Calculated properties

Calculations on Ag₄Ca₇Si₄ [P4̄3m] with r2SCAN meta-GGA yield a net spin moment of 0.0 μB/atom. Calculations on CuNdSi [I4₁md] with DFT (PBEsol) (remark: 4f moments left out) yield a net spin moment of 0.0 μB/atom. Calculations on rubidium indium molybdate [P3̄m1] with r2SCAN meta-GGA yield a net spin moment of 0.0 μB/atom. Calculations on BeLi₂S₂ [P4̄m2] with r2SCAN+rVV10 yield a net spin moment of 0.0 μB/atom. With r2SCAN meta-GGA, we obtain for SrCa3O4 [Pm-3m] a net spin moment of 0.0 μB/atom. With r2SCAN meta-GGA, we obtain for Al₄ScTb [R3̄m] (remark: 4f moments left out) a net spin moment of 0.0 μB/atom. With DFT (PBE), we obtain for WNb₃TiSb₄ [Cm] a net spin moment of 0.0 μB/atom. With r2SCAN+rVV10, we obtain for Zr₅Te₄ [I4/m] a net spin moment of 0.0 μB/atom. With r2SCAN+rVV10, we obtain for Te₂At [P4/nmm] a net spin moment of 0.0 μB/atom. With r2SCAN+rVV10, we obtain for thallium cadmium trichloride [Cmcm] a net spin moment of 0.0 μB/atom. With HSE06+D3, we obtain for TaOAt₂ [C2/m] a net spin moment of 0.0 μB/atom. Calculations on Ca3CdS4 [Pm-3m] with r2SCAN+rVV10 yield a net spin moment of 0.0 μB/atom. With r2SCAN+rVV10, we obtain for BeKP [P4/nmm] a net spin moment of 0.0 μB/atom. Calculations on Ba₂Na₅Sb₃ [I4/mmm] with r2SCAN meta-GGA yield a net spin moment of 0.0 μB/atom. Calculations on ScCuSi [Pnma] with r2SCAN meta-GGA yield a net spin moment of 0.0 μB/atom. With r2SCAN+rVV10, we obtain for InMgBr₃ [Pnma] a net spin moment of 0.0 μB/atom. Calculations on Co2MnGe [Fm-3m] with r2SCAN meta-GGA yield a net spin moment of 1.3 μB/atom. As measured, it has a saturation moment per atom of 1.28 μB (L21, spontaneous magnetisation at 4.2 or 5 K). With DFT (PBEsol), we obtain for AgBa [Pnma] a net spin moment of 0.0 μB/atom. With r2SCAN+rVV10, we obtain for potassium tetraselenoantimonate [R3c] a net spin moment of 0.0 μB/atom. With r2SCAN+rVV10, we obtain for PtLi₂As [F4̄3m] a net spin moment of 0.0 μB/atom. Calculations on Ni₄YAs₂ [P4₂/mnm] with r2SCAN meta-GGA yield a net spin moment of 0.0 μB/atom. Calculations on dipotassium tetraiodozincate [P2₁/m] with r2SCAN+rVV10 yield a net spin moment of 0.0 μB/atom. With r2SCAN meta-GGA, we obtain for niobium diantimonide [C2/m] a net spin moment of 0.0 μB/atom. With r2SCAN meta-GGA, we obtain for PtSr₄O₆ [R3̄c] a net spin moment of 0.0 μB/atom.